Simulation summary

Within r2SCAN, an O atom (bonded to 2 In and 2 Zn at 1.98 to 2.22 Å) in amorphous indium zinc oxide with an atomic In:Zn ratio of 1:3 (pristine, quenched model 5) (remark: such values missed their lab check; a learned potential made the glass) is found to have a quadrupole coupling C_Q of ¹⁷O of -1.72 MHz and a field-gradient asymmetry η of 0.54. Within LAK on r²SCAN geometries, an O atom (bonded to 4 In; 2.79 Å from the defect) at interstitial H (charge -1; as H on metal; nearest metals In at 2.0 Å, In at 2.1 Å, In at 2.4 Å, In at 2.8 Å and In at 3.3 Å) in amorphous In2O3 (remark: such values missed their lab check; a learned potential made the glass; usually not the lowest form at this charge) is found to have a quadrupole coupling C_Q of ¹⁷O of 1.30 MHz. An O atom (bonded to 3 In and 1 Ga; 2.51 Å from the defect) at an O vacancy with one H 2.5 Å away (charge -1; as H on metal; the missing O was bonded to 2 In and 1 Ga; the metals nearest to the vacant site are In at 1.4 Å, Ga at 1.6 Å, In at 2.2 Å, In at 3.2 Å and In at 3.5 Å) in amorphous In-Ga-Zn oxide (In:Ga:Zn = 10:1:1) was studied in r2SCAN (remark: such values missed their lab check; a learned potential made the glass; metals trap two of the electrons, and in HSE06 such forms are almost never as stable as charge +1; the sign means little, as η is near 1), where its quadrupole coupling C_Q of ¹⁷O equals -2.66 MHz and its field-gradient asymmetry η equals 0.90. Within LAK on r²SCAN geometries, an O atom (bonded to 3 In and 1 Ga; 2.73 Å from the defect) at an O vacancy (charge 0; the missing O was bonded to 3 In; nearest metals In at 1.7 Å, In at 2.0 Å, In at 2.2 Å, In at 3.2 Å and In at 3.3 Å) in amorphous indium gallium oxide with an atomic In:Ga ratio of 2:1 (remark: such values missed their lab check; a learned potential made the glass) is found to have a quadrupole coupling C_Q of ¹⁷O of 2.13 MHz. An O atom (bonded to 2 In and 2 Zn; 3.69 Å from the defect) at interstitial H (charge -1; as H on metal; nearest metals In at 1.7 Å, Zn at 1.8 Å, In at 2.1 Å, In at 3.3 Å and In at 3.4 Å) in amorphous indium zinc oxide with an atomic In:Zn ratio of 2:1 was studied in r2SCAN (remark: such values missed their lab check; a learned potential made the glass; usually not the lowest form at this charge), where its quadrupole coupling C_Q of ¹⁷O equals 2.06 MHz and its field-gradient asymmetry η equals 0.49. Within r2SCAN, an O atom (bonded to 1 In and 3 Zn at 1.99 to 2.27 Å) in amorphous indium zinc oxide with an atomic In:Zn ratio of 1:2 (pristine, quenched model 5) (remark: such values missed their lab check; a learned potential made the glass; the sign means little, as η is near 1) is found to have a quadrupole coupling C_Q of ¹⁷O of -3.78 MHz and a field-gradient asymmetry η of 0.99. Within r2SCAN, an O atom (bonded to 1 Ga and 3 Zn; 3.83 Å from the defect) at an O vacancy (charge +2; the missing O was bonded to 1 Ga and 2 Zn; nearest metals Zn at 2.3 Å, Zn at 2.4 Å, Zn at 2.9 Å, Ga at 3.0 Å and Ga at 3.1 Å) in a-InGaZnO (In:Ga:Zn = 1:3:6) (remark: such values missed their lab check; a learned potential made the glass; includes a lasting rearrangement of the glass) is found to have a quadrupole coupling C_Q of ¹⁷O of -4.57 MHz and a field-gradient asymmetry η of 0.61. Within r2SCAN, an O atom (of a hydroxyl; neighbours Ga at 2.08 Å (which has 5 O), Ga at 2.13 Å (5 O), In at 2.20 Å (6 O); H at 1.000 Å; 1.0 Å from the defect) at interstitial H (charge +1; as a hydroxyl; nearest metals In at 2.5 Å, In at 2.5 Å, In at 2.7 Å, Ga at 2.7 Å and Ga at 2.7 Å) in amorphous indium gallium oxide with an atomic In:Ga ratio of 1:2 (remark: such values missed their lab check; a learned potential made the glass) is found to have a quadrupole coupling C_Q of ¹⁷O of -4.86 MHz and a field-gradient asymmetry η of 0.55.